amorphous phase of InGaZnO$_4$ (270 K/ps quench), H atom (neighbours Zn at 1.60 Å (which has 3 O), Zn at 1.76 Å (3 O); nearest O at 2.64 and 2.67 Å) at an O vacancy holding one H (charge -1; as H on metal; the missing O was bonded to 1 In, 1 Ga and 2 Zn; nearest metals Zn at 1.8 Å, In at 2.0 Å, Ga at 2.2 Å, Zn at 2.3 Å and In at 3.4 Å) by LAK on r2SCAN geometries (remark: such values missed their lab check, which had only other elements; a learned potential made the glass; it may ionize in a larger cell; metals trap two of the electrons, and in HSE06 such forms are almost never as stable as charge +1; includes a lasting rearrangement of the glass) -> ²H QCC (C_Q) 0.050 MHz, EFG asymmetry parameter η 0.80